| Crystal | Space group | Functional | Remark | E_form [eV/atom] |
|---|---|---|---|---|
| Co2PdSi2 | P4/mbm | r²SCAN | - | -0.4 |
| Ti₅C₄O | Immm | MS-PBEl | doubtful: it includes the strain energy of another functional's geometry | -1.3 |
| zirconium tin sulfide ZrSn₃S₈ | Cm | r2SCAN+D3(BJ) | - | -0.9 |
| tin zinc antimonide SnZn₂Sb₂ | I4cm | PET-MAD-S 1.6 (machine-learned potential) | - | 0.0 |
| Sr2OSe | Cmcm | HSE | - | -2.4 |
| tungsten molybdenum carbide W₄Mo₂C₃ | Cm | OFR2 | doubtful: it includes the strain energy of another functional's geometry | -0.1 |
| strontium palladium phosphide Sr₂Pd₃P₃ | Immm | r²SCAN | - | -1.0 |
| intermetallic SrNi₂Ga₂ | I4/mmm | r2SCAN+rVV10 | - | -0.4 |
| LiCdTi₂Al₂Ga₂ | Fmm2 | r2SCAN-L | doubtful: it includes the strain energy of another functional's geometry | -0.3 |
| intermetallic Y₃ZnAg₂ | P3̄m1 | r²SCAN | - | -0.4 |
| AlGa₅Si₆P₆ | Cm | LDA | doubtful: it includes the strain energy of another functional's geometry | -0.3 |
| tetragonal scheelite BiVO4 | I41/a | GGA-PBEsol | - | -2.0 |
| molybdenum tungsten telluride MoWTe₄ | Pmn2₁ | HSE06+D3(BJ) | - | -0.2 |
| indium selenide In₈Se | I4/mmm | r2SCAN+SOC | doubtful: it includes the strain energy of another functional's geometry | -0.1 |
| barium phosphide Ba₅P₃ | P6₃/mcm | GGA-PBEsol | - | -0.9 |
| Li2H8AsPC2O6 | P21 | LDA | doubtful: it includes the strain energy of another functional's geometry | -1.3 |